Computed values

| crystal | system | functional | remark | initial-state O 1s core-level shift (CLS) from the mean O binding energy in the defect-free film [eV] | O 1s BE shift (initial state only, same atom, defective minus pristine) [eV] |
|---|---|---|---|---|---|
| amorphous InGaZnO4 | O atom (neighbours Ga at 1.82 Å (which has 4 O), Ga at 1.84 Å (4 O), Zn at 2.05 Å (6 O); 2.88 Å from the defect) at an O vacancy (charge 0; the missing O was bonded to 2 Ga and 1 Zn; nearest metals Ga at 1.1 Å, Zn at 2.1 Å, Ga at 2.8 Å, Ga at 3.0 Å and Ga at 3.2 Å) | DFT-r2SCAN | not checked against measurements; a learned potential made the glass; with the core hole its sign may differ | -0.27 | -0.62 |